tetragonal Pt₆AgAu (No. 123), 1 + 1 superlattice / PBEsol / density of states within about 0.4 eV of the Fermi level 0.969 states/eV per atom